First-principles data

| Compound | Case | Functional | Remark | Kinetic energy of the reflected hydrogen atom [eV] | E_f/Ei of the scattered H [%] |
|---|---|---|---|---|---|
| restructured bare β-Si3N4(0001) surface | one impact of a neutral 5 eV H atom, incident along the normal, aimed at a point 0.1 Å from the highest Si atom, on a line that passes 0.10 Å from Si 0.6 Å below the top and 1.66 Å from N at the top, slab at 0 K | PBEsol molecular dynamics | not checked against measurements; one trajectory, not a mean | 4.49 | 89.7 |